{"compound": "YAl2Si2", "space_group": "P-3m1", "method": "r2SCAN", "phonon-limited resistivity at room temperature along the most conductive direction (r2SCAN) [uOhm cm]": 10.46, "maximum-to-minimum directional resistivity ratio from the r²SCAN functional": 10.92, "electrical resistivity due to phonon scattering at 77 K, calculated with Ziman's formula and the r2SCAN functional [uOhm cm]": 1.89, "r2SCAN relative temperature coefficient of the electron-phonon resistivity, d(ln ρ)/dT, at room temperature [% per K]": 0.390, "Drude relaxation time at room temperature (r2SCAN) [fs]": 14.6, "Drude plasma frequency calculated with r2SCAN [eV]": 4.73}
{"compound": "hexagonal Ge1 N3 Ti4", "space_group": "P6₃/mmc", "method": "r2SCAN", "phonon-limited resistivity at room temperature along the most conductive direction (r2SCAN) [uOhm cm]": 30.17}
{"compound": "GaTi4N3", "space_group": "P63/mmc", "method": "r2SCAN", "phonon-limited resistivity at room temperature along the most conductive direction (r2SCAN) [uOhm cm]": 48.98, "maximum-to-minimum directional resistivity ratio from the r²SCAN functional": 1.02, "electrical resistivity due to phonon scattering at 77 K, calculated with Ziman's formula and the r2SCAN functional [uOhm cm]": 3.31, "r2SCAN relative temperature coefficient of the electron-phonon resistivity, d(ln ρ)/dT, at room temperature [% per K]": 0.453, "Drude relaxation time at room temperature (r2SCAN) [fs]": 35.8, "Drude plasma frequency calculated with r2SCAN [eV]": 1.66}
{"compound": "hexagonal Ba2 Cu1 Zn1", "space_group": "P6₃/mmc", "method": "r2SCAN", "phonon-limited resistivity at room temperature along the most conductive direction (r2SCAN) [uOhm cm]": 45.60, "maximum-to-minimum directional resistivity ratio from the r²SCAN functional": 1.19, "electrical resistivity due to phonon scattering at 77 K, calculated with Ziman's formula and the r2SCAN functional [uOhm cm]": 10.80, "r2SCAN relative temperature coefficient of the electron-phonon resistivity, d(ln ρ)/dT, at room temperature [% per K]": 0.340, "Drude relaxation time at room temperature (r2SCAN) [fs]": 8.4, "Drude plasma frequency calculated with r2SCAN [eV]": 3.48}